Simulation summary

Crystal & Space group & experiment & Theory & Result \\
\hline
L12 PtCu$_{3}$ & - & a = 3.68 Å (cP4) & DFT-PBEsol & unit-cell parameter a 3.669 angstrom \\
GeSiO4 & Cc & - & DFT-PBE & unit-cell parameter a 5.118 angstrom; b 8.870 angstrom; unit cell dimension c 8.499 angstrom; density 2.837 g cm⁻³; average nearest-neighbor distance 1.651 angstrom; conventional unit cell angle β 91.76 deg \\